Computed values

We ran DFT-PBEsol on V₃Mo₂ (R3̄m, rhombohedral) and found that its near-Fermi-level density of states (DOS, window half-width ≈ 0.2 eV) is 0.858 states/eV per atom, its shear modulus (VRH average) is 76.08 GPa, its E_VRH is 205.6 GPa, its C11 is 330.4 GPa, its C12 is 175.9 GPa and its C13 is 193.4 GPa.

We ran r2SCAN+SOC on YRh₂Sn (I4/mmm, tetragonal) and found that its near-Fermi-level density of states (DOS, window half-width ≈ 0.2 eV) is 0.383 states/eV per atom and its mean magnitude of the group velocity on the Fermi surface is 5.614 10⁵ m/s.

When TaNi2Cu (I4/mmm) (on the lattice of HfNi2Cu) is calculated with DFT-PBEsol, the near-Fermi-level density of states (DOS, window half-width ≈ 0.2 eV) is 0.893 states/eV per atom, the mean magnitude of the group velocity on the Fermi surface is 1.665 10⁵ m/s, the largest on-site spin moment is 0.000 μ_B, the unscreened plasma energy averaged over polarisation directions is 2.569 eV, the free-carrier plasma energy in the ab plane is 2.726 eV and the unscreened plasma frequency along c is 2.223 eV.

When FePt₃ (I4/mmm, tetragonal) is calculated with DFT-HSE06, the near-Fermi-level density of states (DOS, window half-width ≈ 0.2 eV) is 0.575 states/eV per atom, the spin polarisation near the Fermi level is -36.01 % and the largest on-site spin moment is 3.733 μ_B. As measured, FePt3 (phase not stated) has an ordered moment of 3.3 μB (for Fe).

We ran WC on MnIrCoGe (F-43m) (at 12 GPa) and found that its near-Fermi-level density of states (DOS, window half-width ≈ 0.2 eV) is 0.265 states/eV per atom, its mean magnitude of the group velocity on the Fermi surface is 5.774 10⁵ m/s, its spin polarisation near the Fermi level is 95.07 % and its largest on-site spin moment is 3.173 μ_B.

When TaNi₅ (Cmmm, orthorhombic) ((001) plane strained biaxially by -1.5%) is calculated with DFT-PBEsol, the near-Fermi-level density of states (DOS, window half-width ≈ 0.2 eV) is 0.794 states/eV per atom, the E_strain is 5.332 meV/atom and the average in-plane normal stress (+ tensile, − compressive) is -5.018 GPa.

When Zr₄InGa (I422, tetragonal) is calculated with DFT-PBEsol, the near-Fermi-level density of states (DOS, window half-width ≈ 0.2 eV) is 0.967 states/eV per atom, the shear modulus (VRH average) is 51.30 GPa, the E_VRH is 133.1 GPa, the C11 is 150.1 GPa, the C12 is 87.70 GPa and the C13 is 83.60 GPa.

When AgGeP (R3m) is calculated with r2SCAN+rVV10, the near-Fermi-level density of states (DOS, window half-width ≈ 0.2 eV) is 0.287 states/eV per atom and the mean magnitude of the group velocity on the Fermi surface is 5.625 10⁵ m/s.

We ran DFT (LDA) on tetra-auricupride (AuCu) (uniaxial [100] strain of +2%, laterally clamped) and found that its near-Fermi-level density of states (DOS, window half-width ≈ 0.2 eV) is 0.262 states/eV per atom and its mean magnitude of the group velocity on the Fermi surface is 11.20 10⁵ m/s.

When Cr3Si-type Ti₃Pt ((111) plane strained biaxially by -1%) is calculated with DFT-r2SCAN, the near-Fermi-level density of states (DOS, window half-width ≈ 0.2 eV) is 1.158 states/eV per atom, the E_strain is 2.171 meV/atom and the average in-plane normal stress (+ tensile, − compressive) is -2.396 GPa.

We ran DFT-PBEsol on Sc₃PdGa₃Ge₂ (P6̄2m, hexagonal) and found that its near-Fermi-level density of states (DOS, window half-width ≈ 0.2 eV) is 0.459 states/eV per atom, its shear modulus (VRH average) is 46.97 GPa, its E_VRH is 122.4 GPa, its C11 is 144.6 GPa, its C12 is 90.94 GPa and its C13 is 70.20 GPa.

When CaAlF₆ (Fm3̄m, cubic) is calculated with WC, the near-Fermi-level density of states (DOS, window half-width ≈ 0.2 eV) is 1.401 states/eV per atom.